Hf4CuAlN2 (P-6m2) / r²SCAN / CIELAB lightness L*: 73 / CIELAB a* (+ red, − green): 4 / CIELAB b*: -5 / CIE 1976 a,b chroma: 6
PtFe3Hf2 (P6_3/mmc) / r²SCAN / CIELAB lightness L*: 81 / CIELAB a* (+ red, − green): 0.00 / CIELAB b*: 1 / CIE 1976 a,b chroma: 1
Pt6PdSb (P4/mmm) / r²SCAN / CIELAB lightness L*: 84 / CIELAB a* (+ red, − green): 0.00 / CIELAB b*: 3 / CIE 1976 a,b chroma: 3
PdPt9Al2 (P4/mmm) / r²SCAN / CIELAB lightness L*: 84 / CIELAB a* (+ red, − green): -1 / CIELAB b*: 3 / CIE 1976 a,b chroma: 3
Ni12Ti3Si (P4/mmm) / r²SCAN / CIELAB lightness L*: 83 / CIELAB a* (+ red, − green): 2 / CIELAB b*: -2 / CIE 1976 a,b chroma: 3
InPtLu (P-62m) / r²SCAN / CIELAB lightness L*: 75 / CIELAB a* (+ red, − green): 0.00 / CIELAB b*: -1 / CIE 1976 a,b chroma: 1
Al5Cu6Ca (Fddd) / r²SCAN / CIELAB lightness L*: 83 / CIELAB a* (+ red, − green): -2 / CIELAB b*: 2 / CIE 1976 a,b chroma: 2
Ga3Cu2La (P6/mmm) / r²SCAN / CIELAB lightness L*: 82 / CIELAB a* (+ red, − green): 3 / CIELAB b*: 5 / CIE 1976 a,b chroma: 6
Sc4BiSe2 (Cmcm) / r²SCAN / CIELAB lightness L*: 70 / CIELAB a* (+ red, − green): 2 / CIELAB b*: 12 / CIE 1976 a,b chroma: 12
AgPdLa2 (Amm2) / r²SCAN / CIELAB lightness L*: 74 / CIELAB a* (+ red, − green): -1 / CIELAB b*: 6 / CIE 1976 a,b chroma: 6
Nb2CS MAX phase (P6_3/mmc) / r²SCAN / CIELAB lightness L*: 82 / CIELAB a* (+ red, − green): 1 / CIELAB b*: 23 / CIE 1976 a,b chroma: 23
In3Pt4Ba2Sb (P-4m2) / r²SCAN / CIELAB lightness L*: 82 / CIELAB a* (+ red, − green): 0.00 / CIELAB b*: 14 / CIE 1976 a,b chroma: 14
CsRu2As2 (I4/mmm) / r²SCAN / CIELAB lightness L*: 70 / CIELAB a* (+ red, − green): -4 / CIELAB b*: 1 / CIE 1976 a,b chroma: 4
Ga5InSrBa4 (P-6m2) / r²SCAN / CIELAB lightness L*: 75 / CIELAB a* (+ red, − green): 0.00 / CIELAB b*: 1 / CIE 1976 a,b chroma: 1
GaAuTa4C2 (P-6m2) / r²SCAN / CIELAB lightness L*: 78 / CIELAB a* (+ red, − green): -1 / CIELAB b*: 7 / CIE 1976 a,b chroma: 7
Ti5C4N (R-3m) / r²SCAN / CIELAB lightness L*: 74 / CIELAB a* (+ red, − green): -1 / CIELAB b*: 2 / CIE 1976 a,b chroma: 2